Computed values

compound; symmetry; system; functional; result
CdIn2SnAs4; No. 121; -; PBEsol; "elastic constant C44 33.93 GPa; Poisson's ratio (Hill average) 0.302; longitudinal speed of sound in a polycrystal 3.978 km/s; transverse speed of sound in a polycrystal 2.118 km/s; elastic Debye temperature 231.6 K"
ScTlGeBr6; P312; (11-20) surface, 3.5 Å film; PBEsol; ionization energy 6.27 eV